Computed values

r²SCAN predicts that SiGe (F-43m) with Se on 3.12% of the Ge sites (7.3×10²⁰ cm⁻³) (ordered alloy, periodic array of neutral dopants, at the undoped r2SCAN lattice, no spin-orbit coupling) (remark: not checked against measurements; its carriers are neither clearly free nor bound) has an energy of the conduction valley at L relative to the band edge (undoped host) of 0.421 eV.

TASK on r2SCAN geometries gives zirconium-doped GaAs (F-43m) with a dopant concentration of 3.4×10²⁰ atoms/cm³ (1.56% of the gallium replaced) (neutral dopants in a periodic supercell, undoped r2SCAN lattice parameters, without SOC) (remark: not checked against measurements) an energy of the conduction valley at L relative to the band edge (undoped host) of 0.338 eV and a change on doping in the energy of the conduction valley at L relative to the band edge of -0.011 eV.